compound	system	theory	remark	¹⁷O quadrupolar coupling constant C_Q [MHz]
InGaZnO4 in a low-density amorphous state at 5.24 g/cm³	O atom (bonded to 1 In and 2 Ga; 3.05 Å from the defect) at an O vacancy holding one H (charge -1; as H on metal; the missing O was bonded to 2 In and 2 Zn; nearest metals In at 1.7 Å, Zn at 1.8 Å, In at 2.1 Å, Zn at 2.3 Å and Ga at 3.4 Å)	HSE06 on r2SCAN geometries	such values missed their lab check; a learned potential made the glass; it may ionize in a larger cell; metals trap two of the electrons, and in HSE06 such forms are almost never as stable as charge +1	5.22